At the r2SCAN on r2SCAN+rVV10 geometries level, a C atom (bonded to 3 H and C; one of 2 alike) of intact adsorbed acetylacetone (enol) on bare InP(110) (coverage 0.68 per nm²) shows a ground-state Bader charge of C of -0.06 e, an atoms-in-molecules (AIM) charge on C with the core vacancy present and its charge counted of -1.15 e, an adsorbate Bader electron gain in the core-hole state (overstates charge transfer) of 0.16 and a max–min spread in initial-state C 1s chemical shifts among like atoms of 0.19 eV.
At the r2SCAN-D4//ωB97X-D3(BJ) level, the gas-phase ion-pair formation e⁻ + ZrF4(NMe3) → ZrF3(NMe3)⁺ + F⁻ + e⁻ (remark: not checked against measurements) shows a reaction threshold energy from thermochemistry at 0 K of 8.96 eV.
According to RPBE + dilute-defect thermodynamics, V<sub>Cu</sub> in monoclinic Al1 Cu1 [C2/m] (Wyckoff multiplicity 2, site symmetry 2/m, β = 125°) (remark: the same calculation in r2SCAN missed its lab check on diffusion in compounds) has an apparent defect formation energy at 300 °C, stoichiometric composition of 0.59 eV, an apparent defect formation energy at 300 °C, 0.2 at.% excess Al of 0.33 eV and an apparent defect formation energy at 300 °C, 0.2 at.% excess Cu of 0.76 eV.
According to DFT (PBEsol), the band of the O-H stretch of OH bonded to Hf (one mode per cell) at the reacting site before the step O-H* + HfBr4 → O-HfBr3* + HBr on hydroxylated (-111) face of monoclinic-phase HfO<sub>2</sub> with singly coordinated OH at 2.3 nm⁻² and bridging OH at 2.3 nm⁻² (A<sub>cell</sub> = 1.3 nm²) (remark: such values missed their lab check in r2SCAN+rVV10) has a harm. freq. of 3704 cm-1.
According to PBE0-D3(BJ)//ωB97X-D3(BJ), the gas-phase ion-pair formation e⁻ + SiCpCl2 → SiCpCl⁺ + Cl⁻ + e⁻ (remark: not checked against measurements) has a reaction threshold energy from thermochemistry at 0 K of 7.01 eV.
According to PBE0-D3(BJ)//ωB97X-D3(BJ), an intermediate of the gas-phase ligand exchange Cu(Me-amd) + AlCl3 → CuCl + Al(Me-amd)Cl2 (singlet, with both the old and the new bonds; Me-amd: N,N'-dimethylacetamidinate) (remark: not checked against measurements) has a H(298 K) − ΣH(free reactants, 298 K) of -302.0 kJ mol⁻¹.
At the r2SCAN+rVV10 level, a surface Mo atom (bonded to O and 10 Mo, and to O of the adsorbate; 1.1 Å below the adsorbate-free surface's top heavy atom) beside intact adsorbed MeSO3H on Mo(110), with half a layer of O in threefold hollows (2×1) (coverage 0.89 per nm²) (remark: at best metastable, as a reacted form is lower) shows an internuclear distance of the molybdenum-oxygen bond of 2.11 angstrom, a lower end of the Mo–Mo bond-length range of 2.60 angstrom, a longest Mo–Mo bond length of 3.24 angstrom and a Mo–O bond length to the adsorbate of 2.23 angstrom.
At the ωB97X-D3(BJ) level, gaseous RuMe(CO) (name: carbonyl(methyl)ruthenium) shows a ZPE of 1.180 eV, a lowest harmonic wavenumber ν̃_min of 107 cm-1 and a maximum harmonic vibrational wavenumber of 3107 cm-1.
According to hybrid DFT (HSE06), O<sub>2</sub>-substituted 1T-ZrSe<sub>2</sub> single layer, O<sub>2</sub> on the Se sublattice, free-standing (remark: the same atoms are lower as another defect; such sites, shapes and spins missed their lab check) has a net spin polarization N_↑ − N_↓ in the +2 charge state of 0.0 Bohr magnetons, a net spin polarization N_↑ − N_↓ in the 0 charge state of 0.0 Bohr magnetons and a net spin polarization N_↑ − N_↓ in the -2 charge state of 0.0 Bohr magnetons.
At the r2SCAN+rVV10//rev-vdW-DF2 level, CH<sub>2</sub>OH on ethylbenzene-modified Ru(10-15) (1.8 ethylbenzene molecules nm⁻²) (1.69 nm² cell, PhEt: ethylbenzene) (remark: the same calculation in rev-vdW-DF2 missed its lab check on clean surfaces; the clean surface's cell may differ in width) shows a ΔE<sub>ads</sub> relative to the clean surface (positive = weaker adsorption) of 0.56 eV.
According to DFT-LDA, Y-substituted polar orthorhombic Hf<sub>0.5</sub>Zr<sub>0.5</sub>O<sub>2</sub> with Y on 6.25% of cation sites and 1.56% of the O sites vacant to compensate it ((111)-oriented film, ε = -1% (biaxial), one Hf<sub>15</sub>Zr<sub>15</sub>Y<sub>2</sub>O<sub>63</sub> special quasirandom structure, monodomain, x1 along the long cell axis, x3 along P referenced to fluorite) (remark: not checked against measurements) has a piezoelectric stress coefficient e<sub>33</sub> of -1.67 C m⁻², a piezoelectric stress coefficient e<sub>31</sub> of -0.70 C m⁻², a piezoelectric stress coefficient e<sub>32</sub> of -1.49 C m⁻², a piezoelectric stress coefficient e<sub>15</sub> of -0.06 C m⁻² and a piezoelectric stress coefficient e<sub>24</sub> of 0.76 C m⁻².
According to r2SCAN+rVV10, OH-terminated α-cristobalite SiO<sub>2</sub>(101) (4.9 single Si-OH per nm²) after uptake of 2.5 HF per nm² (A = 1.63 nm² per surface cell) has an average Bader charge on added F atoms coordinated to 1 Si of -0.87 e and a mean F-Si bond length for added fluorine bonded to 1 Si of 1.581 angstrom.